First-principles data

Calculations on a Ga atom (with a share of the trapped electrons; neighbours O at 1.92, 1.93, 1.93 and 1.98 Å; nearest metal Ga at 2.78 Å; 1.87 Å from the defect) at an O vacancy (charge 0; the missing O was bonded to 1 In, 1 Ga and 2 Zn; nearest metals Zn at 1.8 Å, Ga at 1.9 Å, In at 2.0 Å, Zn at 2.5 Å and Zn at 3.7 Å) in amorphous InGaZnO4 (cooled at 270 K/ps) with DFT-r2SCAN (remark: a learned potential made the glass) yield a s-electron gain inside the atomic sphere vs. the same atom with no defect of 0.05.